First-principles data

| crystal | symmetry | theory | Ba 5p orbital occupancy per atom | occupied Ba 5p band center relative to the valence band maximum [eV] | Y 4d orbital occupancy per atom | occupied Y 4d band center relative to the valence band maximum [eV] | Sb 5s orbital occupancy per atom | occupied Sb 5s band center relative to the valence band maximum [eV] |
|---|---|---|---|---|---|---|---|---|
| double perovskite Ba₂YSbO₆ | Fm-3m | r²SCAN | 5.9 | -10.66 | 1.4 | -2.44 | 0.7 | -7.22 |